Cs2Sn5Si3B16N16F24 (space group #1) by HSE06 → volume per atom 16.3 A^3/atom
GaVO4 (space group Pc) by r²SCAN (remark: without LO-TO splitting) → highest optical phonon frequency at Γ 1015 cm-1
CuGaTi2O6 (space group #12) by r²SCAN → optical dielectric constant calculated with r2SCAN 4.97
NiGeO3 (space group #14) by r²SCAN+U → volume per atom 11.1 A^3/atom
SnMo4Tc2Se8 (space group #2) by r²SCAN+rVV10 → energy relative to competing phases -10 meV per atom
delafossite copper gallium oxide, temperature: 300 by r²SCAN → lattice contribution to the c-axis thermal conductivity at room temperature from Boltzmann transport theory at the r2SCAN level 42.72 W m-1 K-1, increase in κL from natural abundance to isotopically pure at room temperature in r2SCAN 1.8 %
CaMgCd2O4 (space group #31) by r²SCAN → volume per atom 15.2 A^3/atom
LiBa2UO4N (space group Cmme) by r²SCAN → bulk modulus B0 89 GPa
HfSnO4 (space group #47) by DD-RSH-CAM with spin-orbit coupling → calculated smallest vertical gap relative to the band gap Eg, both from DD-RSH-CAM 0.00 eV
Mg2TiS4 (space group #74) by rev-vdW-DF2 → calculated minimum direct energy gap 0.41 eV
NH4In8(PH4)I10 (space group #81) by r²SCAN+rVV10 → formation enthalpy -0.39 eV/atom
CmFeB (space group #129) by r²SCAN → elastic shear modulus 30 GPa, Young's modulus 78 GPa
SrPd2Sn (space group R-3m) by linear response in r²SCAN → EPC constant λ calculated with r2SCAN 0.38
Mg3Zr4N7 (space group #146) by r²SCAN → bulk resistivity at room temperature 41.5 micro-ohm cm
LiVS2 (space group P63/mmc) by HSE06 → calculated minimum direct energy gap 1.64 eV
MgZn4O5 (space group P3m1) by HSE06 → phonon thermal conductivity along a at room temperature from the BTE with HSE06 force constants 40.85 W m-1 K-1, phononic thermal conductivity κph parallel to the crystallographic b axis at room temperature from the BTE at the HSE06 level 40.85 W m-1 K-1, HSE06 κph(300 K) along the crystallographic c axis from the Peierls–Boltzmann equation 21.92 W m-1 K-1, MFP below which phonons contribute 50% of κ_lat at room temperature (HSE06, BTE) 119.7 nm, κL,avg (300 K, isotopically pure, BTE, HSE06) 37.69 W m-1 K-1, four-phonon scattering rate normalized to the total rate for heat-carrying phonons at room temperature (BTE at the HSE06 level) 8.3 %
ScSbO3 (space group R-3), (0001) surface by r²SCAN+rVV10 → IP 5.59 eV
SmYbHf2Si8C3N11 (space group #1) by r²SCAN → theoretical density 6.20 g/cm3, energy relative to competing phases 21 meV per atom
gamma-selenium(IV) oxide (space group #26) by r²SCAN+rVV10 → theoretical density 4.42 g/cm3, energy relative to competing phases -193 meV per atom, E_coh 3.55 eV/atom; vs measured: SeO2 (selenolite, tetragonal, P42/mbc): density = 4.161 g/cm³ (299 K, X-ray diffraction)
TiSn5O12 (space group #113) by HSE06 → net spin moment 0.00 μB/atom
LuSc3Se4 (space group #221) by r²SCAN → theoretical density 6.22 g/cm3, energy relative to competing phases 37 meV per atom, E_coh 5.11 eV/atom, total DOS at the Fermi energy 0.58 per eV per atom
CsCdAlP2 (space group #66) by r²SCANh → calculated minimum direct energy gap 1.90 eV, calculated electronic band gap Eg with SOC included 1.79 eV, theoretical density 3.83 g/cm3, energy relative to competing phases 28 meV per atom
ScZr3Os4 (space group Im-3m), (100) surface by GGA-PBEsol → work function Φ 4.01 eV
Zn10Si9As12P4Te4 (space group #82) by r²SCANh → formation enthalpy -0.32 eV/atom
Hf2AlN MAX phase, spin-orbit: if heavy by the bands' velocities (r²SCAN, with PBEsol's spin-orbit correction) → unscreened plasma frequency (r2SCAN, spin-orbit corrected where applicable) 4.26 eV
BNH (space group P21/c) by r²SCAN+rVV10 → net spin moment 0.00 μB/atom
chalcopyrite zinc tin arsenide by r²SCAN+rVV10 → highest principal lattice thermal conductivity (LTC) at room temperature from an r2SCAN phonon BTE calculation 18.68 W m-1 K-1
Si2TeS (space group #1) by r²SCAN+rVV10 → elastic shear modulus 17 GPa, Young's modulus 41 GPa
Y5Si3O12N (space group #11) by r²SCAN, without spin-orbit coupling, over all directions → average electron effective mass 1.98 m_e
nitrogen(III) fluoride (space group #186) by r²SCAN+rVV10 → bulk modulus B0 9 GPa
Ta10Co10AlGe9 (space group #81), (001) surface, NSP calculation by r²SCAN → E_surf 2.77 J m-2
CaPrNiAlO6 (space group #146), element: Ni by r²SCAN, harmonic → square root of the one-axis MSD of nickel atoms at 298 K calculated with the r²SCAN functional 0.049 Å